RPBE ΔSCF on r²SCAN+rVV10 geometries run on bare Pt(111), C atom (in C9H9O3Ru; bonded to 2 H, C and Ru; C-C 1.43 Å, C-Ru 2.18 Å) of the adsorbed product of the step Ru(dmbd)(CO)3 → C9H9O3Ru* + H* (Ru(dmbd)(CO)3 dissociates at a C-H bond of one of the diene's methyls; dmbd = 2,3-dimethylbutadiene), coverage 0.94 per nm² (remark: its lab check passed, but had no case like this; the program warned about the relaxation's electronic state; the product may have lower forms; a charge-transfer final state, so the main line may lie higher) finished: C 1s BE (vs. EF, one-point calibration to experiment) = 283.97 eV
r²SCAN+rVV10 run on Cr(CO)6 adsorbed on Si(100)-(2×1), with one H on each dimer atom, coverage 0.85 per nm², intact (remark: not checked against measurements) finished: binding energy to the surface (negative if bound) = -0.40 eV